First-principles data

## trigonal BeSc$_{2}$GaZrN$_{5}$ [No. 156]
HSE06 hybrid DFT results
computed direct band gap: 2.89 eV
bandgap calculated with spin–orbit coupling (SOC): 1.86 eV

## tetragonal CrNb$_{5}$O$_{6}$ [No. 123]
DFT (PBEsol) results
maximum local moment m$_{max}$: 1.59 Bohr magnetons
magnetization: 0.00 T
abs((N_↑ − N_↓)/(N_↑ + N_↓)) at E$_{F}$: 0.00 %
E(lowest non-FM order) − E(FM): -24 meV per magnetic atom

## monoclinic In$_{2}$Ge$_{3}$Sb$_{2}$ [No. 6]
r2SCAN+rVV10 results
formation energy: -0.1 eV atom⁻¹

## arsenopyrite-type FeAsTe
the RPA on formation and cohesion (on r2SCAN's orbitals) results
remark: from grey As
energy of formation from the elements within the RPA: -0.29 eV atom⁻¹

## rhombohedral antimony arsenide (SbAs) [No. 166]
r2SCAN+rVV10 results
volume: 26 Å³ per atom

## triclinic Na$_{3}$Li$_{3}$Cu$_{4}$CoF$_{21}$ [No. 1]
r2SCAN+U results
maximum local moment m$_{max}$: 3.12 Bohr magnetons
magnetization: 0.00 T
E(lowest non-FM order) − E(FM): -80 meV per magnetic atom

## tetragonal MnNi$_{3}$ [No. 139]
r2SCAN meta-GGA results
remark: the magnetic order is undecided
magnetic moment per atom: 1.4 μB per atom
experiment: MnNi3 (Cu3Au(L1_2) type, ordered, Pm-3m): saturation moment per atom 1.1 μB (extrapolated to 0 K, highest reported value)

## triclinic VWNi$_{2}$ [No. 2]
r2SCAN meta-GGA results
maximum local moment m$_{max}$: 0.66 Bohr magnetons
magnetization: 0.00 T
abs((N_↑ − N_↓)/(N_↑ + N_↓)) at E$_{F}$: 0.00 %
E(lowest non-FM order) − E(FM): -4 meV per magnetic atom

## ZrNb2Fe5 [R-3m]
r2SCAN meta-GGA results
maximum local moment m$_{max}$: 2.56 Bohr magnetons
magnetization: 1.05 T
abs((N_↑ − N_↓)/(N_↑ + N_↓)) at E$_{F}$: 13 %
E(lowest non-FM order) − E(FM): 49.5 meV per magnetic atom

## Li2SrCr2Se5 [P3]
r2SCAN meta-GGA results
computed direct band gap: 0.97 eV

## cubic KCo$_{3}$Os$_{4}$O$_{12}$ [No. 204]
r2SCAN meta-GGA results
formation energy: -1.1 eV atom⁻¹

## cubic NbVMn$_{4}$(3 1 1) surface [No. 216], ISPIN = 1
DFT (PBEsol) results
γ$_{surf}$: 3.3 J/m^2

## orthorhombic YPdGe(1 0 1) surface [No. 62]
learned potential, on a structure that it relaxed and DFT didn't results
machine-learning force field (MLFF) adsorption energy ΔE$_{ads}$ of H at a geometry relaxed only with the MLFF: -0.46 eV
machine-learning force field (MLFF) adsorption energy ΔE$_{ads}$ of O at a geometry relaxed only with the MLFF: -1.43 eV
ML-potential ΔE$_{ads}$(OH) on the ML-relaxed, not DFT-relaxed, structure: -1.69 eV

## FePd2Cd [P4/mmm], double counting: fixed, bands: r2scan, kelvin: 600
r2SCAN+DMFT at 600 K with a fixed double counting, paramagnetic results
charge gap of the paramagnetic DMFT solution: 0.0 eV
DMFT long-time local moment along one axis in the paramagnetic state, maximum over sites: 2.86 Bohr magnetons
maximum DMFT instantaneous local moment √⟨m_z²⟩: 2.94 Bohr magnetons

## RuO3 [P21/c]
r2SCAN+rVV10 results
formation energy: -0.8 eV atom⁻¹

## monoclinic CuAl$_{3}$O$_{5}$ [No. 8]
r2SCAN meta-GGA results
computed band-gap energy: 2.7 eV